Computed values

Q: What does r2SCAN meta-GGA give for an O atom (bonded to 1 In and 2 Ga; 3.36 Å from the defect) at an O vacancy (charge +2; the missing O was bonded to 2 In and 1 Ga; nearest metals Ga at 1.7 Å, In at 2.5 Å, In at 2.7 Å, Zn at 3.1 Å and In at 3.4 Å) in amorphous InGaZnO4 with a low mass density of 4.75 g cm⁻³ (remark: such values missed their lab check; a learned potential made the glass)?
A: The C_Q (e²qQ/h) of ¹⁷O is 5.20 MHz and the asymmetry parameter of the nuclear quadrupole interaction is 0.52.